Computed values

According to rev-vdW-DF2, RuO4 adsorbed on Ru(10-15) precovered with 8.9 NH per nm² (1.35 nm² cell) (remark: this method missed its lab check on clean surfaces; the layer rearranges into a higher form than its reference, and a lower one may exist; it may split as it lands) has a change in adsorption energy relative to the clean surface (positive = weaker binding) of 2.11 eV.